Calculated properties

Within r2SCAN+rVV10, C10H8ClCuN2S in P-1 is found to have a gap slope with pressure of 15.1 meV/GPa, a calculated gap slope with log volume of -0.22 eV, a calculated least direct gap slope with log volume of -0.53 eV and a hydrostatic bulk modulus of 14.2 GPa.
triclinic C10H14N3O8P in P-1 was studied in r2SCAN+rVV10, where its formation energy equals -0.26 eV per atom.
monoclinic Au2Pd3Ti2 in C2/m was studied in r²SCAN, where its formation energy equals -0.51 eV per atom.
tetragonal B2Mn5Mo2W in P4/mbm was studied in r²SCAN, where its mean Bader charge (W) equals -0.10 e, its mean Bader charge (Mo) equals 0.49 e, its mean Bader charge (Mn) equals 0.22 e and its mean Bader charge (B) equals -0.99 e.
trigonal S2SnTi in P3m1 was studied in r2SCAN+rVV10, where its electrons per atom (filled shells, Ti 3d) equals 2.8, its band centre from the Fermi level (filled shells, Ti 3d) equals -3.37 eV, its electrons per atom (filled shells, Sn 5s) equals 1.7, its band centre from the Fermi level (filled shells, Sn 5s) equals -6.47 eV, its electrons per atom (filled shells, Sn 5p) equals 2.0 and its electrons per atom (filled shells, S 3p) equals 4.6.
Ti4InSn in C2/m was studied in r²SCAN, where its interband ε2 (3 eV) equals 17 and its interband ε2 (5 eV) equals 10.
Within r²SCAN, orthorhombic Ca2SnZn5 in Cmcm is found to have a formation energy of -0.36 eV per atom.
BaZrSi2O7 in C2 was studied in r²SCAN, where its distance to the next valence band equals 0.02 eV.
cubic Br6Rb2Ru in Fm-3m was studied in r2SCAN+rVV10 shifted to the HSE06 gap, where its direct absorption at 589 nm equals 0.41 per μm and its efficiency of an ideal solar cell 0.5 μm thick by direct absorption equals 21.6 %.
monoclinic Br3F2HRb6 in C2/m was studied in r2SCAN+rVV10, where its electron effective mass equals 0.97 electron masses.
Within r²SCAN, cubic Al2NNb3Ni in Fd-3m is found to have a volume of 13.8 Å³ per atom.
tetragonal CuHfTi in P4/mmm was studied in r²SCAN, where its states at the Fermi level equals 0.49 per eV per atom.